First-principles data

| crystal | symmetry | system | method | remark | result |
|---|---|---|---|---|---|
| gas-phase dissociative electron attachment e⁻ + HiPr-amd → iPr-amd⁻ + H | - | parent molecule: N,N'-diisopropylacetamidine | ωB97M-V//ωB97X-D3(BJ) | not checked against measurements | thermochemical threshold E_th(0 K) 2.17 eV |
| amorphous Si3N4 surface with 4.3 NH2 nm⁻² and 4.3 NH nm⁻² | - | reaction N-H* + Ru(PhEt)(Et-chd) → N-Ru(Et-chd)(PhEt·H)* (Ru(PhEt)(Et-chd) = (1-ethyl-1,4-cyclohexadiene)(ethylbenzene)ruthenium), 1.16 nm² supercell | ωB97M-V//r2SCAN+rVV10 | r2SCAN+rVV10 missed its lab check on barriers; a lower path may exist; crowded by its periodic images; its edge-sharing tetrahedra may be unusually reactive; one patch of a glass that a learned potential made; the reference surface relaxed to a lower form; the slab has a lower form | transition-state energy relative to the separated reactants 1.29 eV |
| hydroxylated monoclinic HfO2(-111), with 2.3 terminal OH and 2.3 bridging OH per nm² | - | O atom (in C6H15O3Si; bonded to C and Si, and to Hf of the surface; one of 2 alike) of the adsorbed product of the step O-H* + Si(OEt)4 → O-Si(OEt)3* + EtOH, coverage 0.76 per nm² | r2SCAN on r2SCAN+rVV10 geometries | the product may have lower forms | ground-state q_Bader(O) -1.38 e; Bader charge on O in the core-hole state, including the charge of the hole -0.81 e; Bader electron gain ΔN of the adsorbate in response to core ionization (overestimates the transferred charge) 0.19; peak-to-peak variation of the initial-state oxygen 1s shift among like atoms 0.25 eV |
| alpha-Al2O3 | R-3c | point defect La_Al, charge +2, spin 1, about C1 symmetry, nucleus: Al with 6 O at 1.84 to 1.98 Å, 1.88 Å from the atom with the most spin | PBEsol on HSE06 geometries | - | Voronoi spin population of the atom -0.003 electrons |
| Cu2O(100) with 5.6 bridging OH/nm² (model of native copper oxide) | - | reaction Ru(EtCp)2 → C14H17Ru* + H* (by C-H scission, and then H2O leaves to the gas, taking the surface's OH with it; Ru(EtCp)2 = bis(ethylcyclopentadienyl)ruthenium), 1.43 nm² supercell | r2SCAN+rVV10 | - | d_TS(H–O) of the bond formed in the reaction 1.30 angstrom; d_TS(C–Cu) of the bond formed in the reaction 1.96 angstrom; d_TS(C–H) of the bond cleaved in the reaction 1.35 angstrom; lower bound on the saddle-point imaginary frequency 996 cm-1; ZPE correction to the transition-state energy, relative to the separated reactants -0.17 eV |
| the reaction SiCl3N(CH3)2* → SiCl2N(CH3)2* + Cl* on Ru/Si-terminated CsCl-type RuSi(110) | - | - | optB88-vdW//rev-vdW-DF2 | not checked against measurements | surface reaction energy ΔE, each adsorbate in its own cell -0.81 eV |
| bare RuAl(110) surface | - | surface Ru atom (bonded to 6 Al and 4 Ru, and to N of the adsorbate; level with the adsorbate-free surface's top heavy atom; one of 2 alike) beside reacted NF3 (split into N (on Al and Ru) and 3 × F (on Al and Ru)), areal coverage of 1.00 per square nanometer | r2SCAN ΔSCF on r2SCAN+rVV10 geometries | its lab check passed, but had no case like this; its calibration, in a metal, may not carry over; other products may be lower | Ru 3d5/2 core-level binding energy (CLBE, Fermi-level reference, aligned to one measured peak) 279.33 eV |
| amorphous InGaZnO4 | - | O atom (bonded to 2 Ga and 1 Zn; 2.53 Å from the defect) at interstitial H (charge -1; as a hydroxyl; nearest metals Zn at 2.2 Å, Ga at 2.4 Å, Ga at 2.6 Å, In at 2.7 Å and Ga at 3.1 Å) | LAK on r2SCAN geometries | such values missed their lab check; a learned potential made the glass; the structure isn't a minimum in HSE06; metals trap two of the electrons, and in HSE06 such forms are almost never as stable as charge +1; includes a lasting rearrangement of the glass; the sign means little, as η is near 1 | ¹⁷O NMR quadrupolar coupling parameter C_Q -5.43 MHz |
| BN(CH3)2 on Mo(111) | - | - | RPBE//rev-vdW-DF2 | the same calculation in rev-vdW-DF2 missed its lab check | formation energy with BH3(g), NH3(g), CH4(g) and H2(g) as reference species 0.40 eV |
| clean Si(100)-p(2×2) with buckled dimers | - | etch step (*Si)2(*SiBr)SiBr → the surface without it + SiBr2(g) (SiBr2 leaving, with its neighbour's Br; once the site has reacted with 1 Br2), 1.18 nm² surface cell | r2SCAN+rVV10 | this method missed its lab check on barriers; a higher saddle may lie on the way; for the first to leave a perfect terrace; it's only for a move to another site; the saddle covers only part of the step; the saddle may be that of another motion | kinetic barrier 3.14 eV; reverse barrier from the adsorbed products 0.45 eV; max_(i<j) (E_j − E_i) along the reaction path, including desorption 5.48 eV |
| cerium-doped Pca2_1 ZrO2 (12.5% of cation sites) with the dopants filling neighbouring cation planes perpendicular to the polar c axis successively | - | σ = 0, Zr28Ce4O64 cell, uniform +P → tetragonal → −P switching | r2SCAN | not checked against measurements | energy barrier to polarisation reversal, ΔE_b 17.0 meV per formula unit; energy of the switched state relative to the initial state, with the dopant sites unchanged 0.0 meV per formula unit; half of the polarisation reversal 2P_s along the c-axis 44.7 μC/cm² |
| Os | P6_3/mmc | freestanding 3.02 nm thick membrane with (0001) surface orientation, made, 14 ML thick | r2SCAN | this method missed its lab check on elements' work functions | electron work function 5.36 eV |